MoSeTe in R3m, No. 160, free-standing 2D crystal, 1 layer; LDA (remark: doubtful); ionization potential: 5.74 eV
GeBiSbTe4 in R3m, No. 160, free-standing 2D crystal, 2 layers; rev-vdW-DF2 (remark: doubtful); ionization potential: 4.93 eV
ordered Ga0.5Al0.5N (11-20) surface in P3m1, No. 156, 9.4 Å film; PBE; ionization potential: 5.82 eV
BaLaGaO4 (100) surface in I4mm, No. 107, 7.9 Å film; optB88-vdW; ionization potential: 4.44 eV
Si5GeAs3P3, free-standing 2D crystal; PBE0@PBE; ionization potential: 6.30 eV
ordered Ga1.5Al0.5S3 (010) surface in Cm, No. 8, 3.7 Å film; PBE; ionization potential: 5.64 eV
BiVO4 in P4/nbm, (100) surface, 5.6 Å film; PBEsol; ionization potential: 7.53 eV
arsenopyrite FeAsS (001) surface, 5.3 Å film; PBEsol (remark: doubtful); ionization potential: 4.92 eV
ordered In0.4Ga0.6As (100) surface in C2, No. 5, 18.5 Å film; HSE06@PBE; ionization potential: 5.10 eV
ordered BiSbSe0.5Te2.5 in Pm, No. 6, free-standing 2D crystal, 1 layer; LDA; ionization potential: 5.34 eV
sphalerite-type CdSe (110) surface, 4.3 Å film; HSE06@PBE; ionization potential: 6.30 eV [lab value: CdSe (phase not stated): ionisation energy = 6.62 eV (single crystal, (110) face, 1x1 surface)]
ordered W0.5Mo0.5S1.5Se0.5 in Cm, No. 8, free-standing 2D crystal, 1 layer; HSE06 (remark: doubtful); ionization potential: 5.83 eV
ZnO, (10-10) film, about 11 Å thick, with Cd for the outermost Zn; WC; ionization potential: 5.30 eV
Al6As5P (10-10) surface in P31m, No. 157, 6.0 Å film; r2SCAN+D3(BJ)-ATM; ionization potential: 5.78 eV
SiO2, (001) film, about 9 Å thick, with S for the outermost O; rev-vdW-DF2; ionization potential: 7.17 eV
ZrO2, (101) film, about 15 Å thick; r2SCAN+D3(BJ); ionization potential: 7.09 eV